Task: estimate the DFT-HSE06 result for Y₅Sb₄As in I4/mmm, no. 139.
Answer: calculated VBM–CBM gap 0.00 eV